| formula | space group | case | functional | remark | result |
|---|---|---|---|---|---|
| MgCd2Hg2Se5 | R3m, no. 160 | - | mBJ | - | calculated smallest valence-to-conduction band gap at the same k-point 1.010 eV |
| Hf4Pd7Ge6 | Im-3m, no. 229 | under an applied pressure of 2.5 GPa | r²SCAN | - | V/N 16.2 A^3/atom |
| Ba2CaS3 | P-3m1, no. 164 | in the unit cell of Ba2SrS3 | r2SCAN+D3(BJ) | - | calculated Eg 2.54 eV |
| CoAl2SO8 | Cmmm, no. 65 | ε_biax = +1.6% in the (001) plane | HSE | - | a 5.958 angstrom; lattice parameter b 6.330 angstrom; c-axis length 5.446 angstrom; D_calc 4.414 g/cc; mean nearest-neighbour (NN) spacing 1.722 angstrom; shortest center-to-vertex distance in the Al coordination polyhedron 1.812 angstrom |
| Mg4LaGa3 | P4/mmm | - | GGA-PBEsol | - | lowest optical phonon frequency at Γ (imaginary shown as negative) 75.42 1/cm |
| ordered CdS0.6Te0.4 | Imm2, no. 44 | ε_biax = -0.75% in the (010) plane | Stillinger-Weber (force field) | - | V/N 27.9 A^3/atom |
| Cd2GeSiP4 | I-4 | - | SCAN+rVV10 | - | hole effective mass (harmonic mean over directions) 0.266 m_e |
| Mn2Ru5RhGa4 | Cm | +3% biaxial strain in the (010) plane | HSE | not the ground state | calculated Eg 0.00 eV |
| BaFeSeO6 | C2, no. 5 | parallel spins | LDA+U | - | highest spin moment of any atom 3.281 Bohr magnetons |
| Ag4In3 | I4/mmm | - | r2SCAN+rVV10 | doubtful | density of states within about 0.2 eV of the Fermi energy 0.262 states/eV per atom |
| ZrTiPd2Cu2Al2 | P-4m2, no. 115 | +1.5% [001] uniaxial strain | r²SCAN | - | a 4.343 angstrom; c-axis length 6.395 angstrom; D_calc 7.337 g/cc; mean nearest-neighbour (NN) spacing 2.663 angstrom; shortest center-to-vertex distance in the Al coordination polyhedron 2.628 angstrom; maximum first-shell Al–neighbour separation r_max 3.198 angstrom |
| Mg2Ge2P3As | Pm | -2% uniaxial strain along [001] | r²SCAN | - | V/N 22.7 A^3/atom |
| Co3GaC | Pm-3m | - | GGA-PBEsol | - | V/N 10.0 A^3/atom |
| MgAg2GeTe4 | Ama2, no. 40 | - | PET-OMAD-S (machine-learned potential) | - | E_form -0.20 eV per atom |
| wurtzite CdS | P63mc | +1.5% shear strain between [0001] and [11-20] | r²SCAN | - | total energy per atom referenced to zero strain 0.261 meV per atom; σ_shear 0.219 GPa |
| RhCo3 | P-6m2 | +0.5% uniaxial strain along [0001] | GGA-PBEsol | - | net magnetic moment μ 1.38 Bohr magnetons per atom |